First-principles data

NbZrC2 [R-3m, rhombohedral], -0.75% uniaxial strain along [0001] / PET-MAD-S 1.6 (machine-learned potential) / E(ε) − E(0): 0.827 meV per atom / σ (uniaxial, tension positive): -2.843 GPa